Compound	Case	Theory	Remark	Result
amorphous Si3N4 with surface densities of 4.3 NH2 and 4.3 NH per nm²	reaction N-H* + MoCl5 → N-MoCl4* + HCl at a full inhibitor layer of phenol (bound by phenol → C6H5O* + H*; 1.7 per nm²), less one molecule per cell,, in-plane cell area 1.16 nm², pressure of the gas 10 Pa	transition-state theory on rev-vdW-DF2//r²SCAN+rVV10	not checked against measurements; its edge-sharing tetrahedra may be unusually reactive; its electronic state is in doubt; one patch of a glass that a learned potential made; the slab has a lower form; with estimated vibrations	Arrhenius activation energy of the reaction from the adsorbed state at 400 °C 0.66 eV; log10 of the rate constant from the adsorbed state in s⁻¹ at 400 °C 8.3
clean TiN(100)	reaction SiH3(NSi2H6) → SiH3* + NSi2H6* at a full inhibitor layer of aniline (bound by aniline → C6H6N* + ½ H2; 4.5 per nm²), less one molecule per cell,, in-plane cell area 1.78 nm², pressure of the gas 10 Pa	transition-state theory on optB88-vdW//r²SCAN+rVV10	not checked against measurements; from a constrained structure, not a true saddle; the top may be a constrained point on the way into the layer; with estimated vibrations	Arrhenius activation energy of the reaction from the adsorbed state at 250 °C 0.73 eV; log10 of the rate constant from the adsorbed state in s⁻¹ at 250 °C 9.0; log10 of the reverse rate constant in s⁻¹ at 250 °C 13.0; lg(rf / s⁻¹) per site, reverse reaction excluded, T = 250 °C 4.0
bare W(110)	reaction HfI4 → HfI3* + I* at a full inhibitor layer of pyridine (bound by pyridine → C5H4N* + ½ H2; 4.7 per nm²), less one molecule per cell,, 1.48 nm² cell, gas at 10 Pa	transition-state theory on optB88-vdW//r²SCAN+rVV10	not checked against measurements; from a constrained structure, not a true saddle; the inhibitors move aside, over an unknown barrier; the rate leaves out the wait in a deeper state, so may be far too fast; the top may be a constrained point on the way into the layer; with estimated vibrations	Arrhenius activation energy of the reaction from the adsorbed state at 250 °C 0.34 eV; log10 of the rate constant from the adsorbed state in s⁻¹ at 250 °C 9.8
amorphous SiO2 surface bearing 4.1 OH groups per nm²	reaction O-H* + ZrCp(NMe2)3 → O-Zr(C5H5)(NMe2)2* + HNMe2 (ZrCp(NMe2)3 = (cyclopentadienyl)tris(dimethylamido)zirconium) at a full inhibitor layer of (dimethylamino)trimethylsilane (bound by SiMe3(NMe2) + H* → SiC3H9* + C2H7N; 2.8 per nm²), less one molecule per cell,, in-plane cell area 1.45 nm², pressure of the gas 10 Pa	transition-state theory on optB88-vdW//r²SCAN+rVV10	not checked against measurements; an unconfirmed saddle; one patch of a glass that a learned potential made; the slab has a lower form; with estimated vibrations	Arrhenius activation energy of the reaction from the adsorbed state at 250 °C 0.12 eV; log10 of the rate constant from the adsorbed state in s⁻¹ at 250 °C 10.5; log10 of the reverse rate constant in s⁻¹ at 250 °C 10.5; log10 γ (γ = reaction probability per collision) at 250 °C -0.1
hydroxylated h-La2O3(0001) with 10.0 OH nm⁻²	reaction Ru(tmm)(CO)3 → RuC7H6O3* (in which the surface's O-H bond parts; Ru(tmm)(CO)3 = tricarbonyl(trimethylenemethane)ruthenium) at a full inhibitor layer of aniline (bound by aniline + OH* → C6H6N* + H2O; 3.3 per nm²), less one molecule per cell,, in-plane cell area 1.20 nm², pressure of the gas 10 Pa	transition-state theory on HSE06-D3(BJ)//r²SCAN+rVV10	not checked against measurements; the slab has a lower form; the surface has many forms, and lower ones may exist; with estimated vibrations	Arrhenius activation energy of the reaction from the adsorbed state at 250 °C 1.01 eV; log10 of the rate constant from the adsorbed state in s⁻¹ at 250 °C 2.7; lg(rf / s⁻¹) per site, reverse reaction excluded, T = 250 °C -3.4
hydroxylated monoclinic HfO2(-111), with 2.3 terminal OH and 2.3 bridging OH per nm²	reaction [C4H9S]* + HfCl4 → Cl* + [C4H9S]HfCl3* at a full inhibitor layer of butanethiol (bound by BuSH + OH* → C4H9S* + H2O; 3.8 per nm²), 1.31 nm² cell, gas at 10 Pa	transition-state theory on optB88-vdW//r²SCAN+rVV10	not checked against measurements; from a constrained structure, not a true saddle; the top may be a constrained point on the way into the layer; the top of the way in, as none of the reaction's own was located; with estimated vibrations	Arrhenius activation energy of the reaction from the adsorbed state at 250 °C 0.72 eV; log10 of the rate constant from the adsorbed state in s⁻¹ at 250 °C 7.1; lg(rf / s⁻¹) per site, reverse reaction excluded, T = 250 °C 2.4
amorphous MoO3 with 4.1 × 10¹⁴ OH/cm² (model of Mo native oxide)	reaction C2H3O2* + H2 → AcOH + H* at a full inhibitor layer of acetic acid (bound by AcOH + OH* → C2H3O2* + H2O; 4.1 per nm²), in-plane cell area 1.46 nm², pressure of the gas 10 Pa	transition-state theory on ωB97M-V//r²SCAN+rVV10	r2SCAN+rVV10 missed its lab check on layers' densities and losses; an upper limit; from a constrained structure, not a true saddle; one patch of a glass that a learned potential made; the reference surface relaxed to a lower form; with estimated vibrations	Arrhenius activation energy of the reaction from the adsorbed state at 250 °C 1.41 eV; log10 of the rate constant from the adsorbed state in s⁻¹ at 250 °C -2.0; log10 γ (γ = reaction probability per collision) at 250 °C -14.8
pristine Cu(111)	reaction [C4H9S]* + HfCp(OMe)3 → OMe* + [C4H9S]Hf(C5H5)(OMe)2 (HfCp(OMe)3 = (cyclopentadienyl)trimethoxohafnium) at a full inhibitor layer of butanethiol (bound by BuSH → C4H9S* + ½ H2; 6.1 per nm²), less one molecule per cell,, in-plane cell area 1.48 nm², pressure of the gas 10 Pa	transition-state theory on optB88-vdW//r²SCAN+rVV10	not checked against measurements; from a constrained structure, not a true saddle; with estimated vibrations	Arrhenius activation energy of the reaction from the adsorbed state at 250 °C 3.39 eV; log10 of the rate constant from the adsorbed state in s⁻¹ at 250 °C -22.1; log10 γ (γ = reaction probability per collision) at 250 °C -31.4
bare NiSi(010) slab cut from the Pnma cell with b as its shortest edge	reaction Ru(dmbd)(CO)3 → Ru(dmbd)(CO)2* + CO* (Ru(dmbd)(CO)3 = tricarbonyl(2,3-dimethylbutadiene)ruthenium), in-plane cell area 1.13 nm², pressure of the gas 10 Pa	transition-state theory on optB88-vdW//r²SCAN+rVV10	r2SCAN+rVV10 missed its lab check on sticking probabilities; a lower, reacted state exists; includes a rearrangement of the surface; the slab has a lower form	Arrhenius activation energy of the reaction from the adsorbed state at 250 °C 0.47 eV; log10 of the rate constant from the adsorbed state in s⁻¹ at 250 °C 10.8; lg(rf / s⁻¹) per site, reverse reaction excluded, T = 250 °C 4.1
amorphous WO3 with 4.1 OH per nm² (a model of tungsten's native oxide), carrying the product of O-H* + Ru(C6H6)(chd) → O-Ru(C6H6)(chd·H)*	reaction Ru(C6H6)(chd·H)* + H2 → Ru(chd·H)(H2)* + C6H6 (with the co-reactant's H-H bond parted), in-plane cell area 1.46 nm², pressure of the gas 10 Pa	transition-state theory on HSE06-D3(BJ)//r²SCAN+rVV10	not checked against measurements; a higher saddle may lie on the way; a lower path may exist; an unconfirmed saddle; one patch of a glass that a learned potential made; with estimated vibrations	Arrhenius activation energy of the reaction from the adsorbed state at 250 °C 0.57 eV; log10 of the rate constant from the adsorbed state in s⁻¹ at 250 °C 6.1; log10 γ (γ = reaction probability per collision) at 250 °C -5.9
Ru(0001), with a quarter layer of O in hcp hollows (2×2)	reaction HfCp(NMe2)3 → C11H22HfN3* + H* (by C-H scission, on the surface's metal atoms; HfCp(NMe2)3 = (cyclopentadienyl)tris(dimethylamido)hafnium), 1.01 nm² cell, gas at 10 Pa	transition-state theory on rev-vdW-DF2//r²SCAN+rVV10	this method missed its lab check on sticking probabilities; crowded by its periodic images; the adsorbed molecule has a nearly broken bond; with estimated vibrations	Arrhenius activation energy of the reaction from the adsorbed state at 250 °C 0.25 eV; log10 of the rate constant from the adsorbed state in s⁻¹ at 250 °C 12.3